Computed values

When the reaction [C2H2N3]* + Ru(tmm)(CO)3 → [C2H2N3]Ru(tmm)(CO)2* + CO (Ru(tmm)(CO)3 = tricarbonyl(trimethylenemethane)ruthenium) at a full inhibitor layer of 1,2,4-triazole (bound by triazole + OH* → C2H2N3* + H2O; 3.4 per nm²), less one molecule per cell, on a-SiO2 (4.1 OH/nm²) (A = 1.45 nm², P = 10 Pa) is calculated with transition-state theory on optB88-vdW//r²SCAN+rVV10 (remark: not checked against measurements; one patch of a glass that a learned potential made; the slab has a lower form; with estimated vibrations), the log10 of the first-order rate constant for desorption of the gaseous product in s⁻¹ at 250 °C is 12.5. When the gas-phase dissociative ionization e⁻ + MoO(acac) → Mo(acac) + O⁺ + 2 e⁻ (acac: acetylacetonato) is calculated with PBE0-D3(BJ)//ωB97X-D3(BJ) (remark: not checked against measurements; a ground state's spin is unsure), the thermodynamic threshold energy at 0 K is 20.85 eV. When a Ga atom (neighbours O at 1.75, 1.80 and 1.80 Å; nearest metal Zn at 2.78 Å; 2.29 Å from the defect) at an O vacancy (charge +2; the missing O was bonded to 2 Ga and 1 Zn; nearest metals Ga at 2.3 Å, Ga at 2.8 Å, Zn at 3.4 Å and In at 4.0 Å) in amorphous InGaZnO4 of low density (5.24 g/cm³) is calculated with r2SCAN (remark: not checked against measurements; a learned potential made the glass; without the cell's charged background, about 0.2 eV higher per unit of positive charge; with the core hole its sign may differ), the initial-state gallium 1s core-electron binding energy minus its mean value in the film without defects is 0.97 eV and the Ga 1s BE shift (initial state only, same atom, defective minus pristine) is 1.37 eV. When gaseous NiF(OH)⁺ (quartet, cation of: fluoro(hydroxo)nickel) is calculated with ωB97M-V//ωB97X-D3(BJ) (remark: the doublet is spin-contaminated, so the true gap may differ much), the ΔEel(quartet → doublet) is 0.23 eV. When an ordered monolayer of the phosphonic acid C10H6F17O3P (R-PO(OH)2 → RPO3* + H2, R = 1H,1H,2H,2H-perfluorodecyl) on unmodified ruthenium (0001) (molecules packed at 2.27 per nm², 1 to a cell) is calculated with BEEF-vdW on rev-vdW-DF2 geometries (remark: this kind of calculation missed its lab check; such changes were mostly too negative), the work function difference (coated minus uncoated) is 0.43 eV. When tetrakis(dimethylamido)hafnium adsorbed on a full inhibitor layer of acetylacetone (enol) (bound by Hacac → C5H7O2* + ½ H2; 3.3 per nm²) on bare Mo(110) (1.54 nm² cell) is calculated with transition-state theory on r²SCAN+rVV10 (remark: not checked against measurements; with estimated vibrations), the Arrhenius activation energy for molecular desorption (250 °C) is 0.65 eV, the log10(ν_des / s⁻¹) for desorption of the intact molecule at 250 °C is 19.1, the log10 of the first-order rate constant for molecular desorption in s⁻¹ at 150 °C is 11.3 and the log10 of the first-order rate constant for molecular desorption in s⁻¹ at 250 °C is 12.8. We ran r²SCAN+rVV10 on Re_Hf in free-standing monolayer 1T-HfS2 (remark: not checked against measurements) and found that its formation energy when neutral (from hcp Re and hcp Hf) is 4.88 eV. We ran r²SCAN+rVV10 on the etch step (*Si)3SiF + H2O(g) → (*Si)2SiF(OH) + *SiH (H2O breaking the Si-Si back bond) on F-terminated Si(111) (one F per surface Si atom) (in-plane cell area of 1.15 nm²) and found that its length of the new silicon–oxygen bond in the reaction product is 1.65 Å and its length of the new silicon–hydrogen bond in the reaction product is 1.50 Å. When a restructured bare (001) surface of monoclinic HfO2 following exchange of 0.9 oxygen atoms per nm² for 2 Cl apiece (cell area 1.05 nm²) is calculated with RPBE//r²SCAN+rVV10, the change in vacuum level on surface modification, aligned to the potential in the slab interior is 0.34 eV. We ran HSE06 on a Si vacancy with added 4 H near the interface of SiO2 on the polar faces of 4H-SiC (3.2 Å into the 4H-SiC from interface 1, the Si face, (0001), of 4H-SiC against SiO2) (remark: one site in one model; shallow levels aren't counted) and found that its stable charge state q for all Fermi levels in the 4H-SiC gap is 0.00 e. We ran B3LYP-D4/C-PCM on the second intermediate in the aqueous oxidation of the Ge-S bond of GeH2(OH)-SGeH3 (a cluster model of GeS2) by H2O2 (3 further explicit waters, etchant at 1 mol/L, multistep oxidation; at this point: with the bond whole after the oxidant has split) and found that its Ge–S(leaving group) distance is 2.347 Å. When a vacant In site in indium phosphide (InP) (charge -2, spin 1/2, about C3v symmetry, nucleus: In with 4 P at 2.53 to 2.60 Å, 6.37 Å from the atom with the most spin, mean of 3 alike) is calculated with PBEsol on HSE06 geometries, the integrated spin magnetization in the atom's Voronoi volume is 0.007 electrons. When a C atom (bonded to 2 H and 2 C; one of 2 alike) of intact adsorbed BuOH on Cu(111) (clean surface) (1.14 nm⁻² coverage) is calculated with RPBE ΔSCF on r²SCAN+rVV10 geometries (remark: its lab check passed, but had no case like this; the hole is probably overscreened in this small cell), the binding energy of the C 1s photoemission line (zero at the Fermi level, calibrated using one measured line) is 284.86 eV. We ran a collision-limit estimate on ωB97M(2)//PBE0-D3(BJ) with Lindemann falloff on the gas-phase reaction Zn(C2H5)(hfac) → Zn(hfac) + C2H5 (hfac: hexafluoroacetylacetonate) (remark: not checked against measurements) and found that its log10 of the upper limit to the rate constant in s⁻¹ at 300 °C in 100 Pa of N2 is -6.7. When an isolated N⁰–Tl⁰ atom pair (spin treatment: unrestricted, state: lowest found) is calculated with scalar-relativistic Hartree-Fock (remark: unlike r2SCAN's), the net number of unpaired electrons at 1.5 Å is 2 and the net number of unpaired electrons at 1.6 Å is 2. We ran ωB97M(2)//PBE0-D3(BJ) on the gas-phase reaction BBr3(PMe3) → BBr3 + PMe3 (remark: this method missed its lab check) and found that its bond dissociation enthalpy at 298 K is 147.9 kJ mol⁻¹.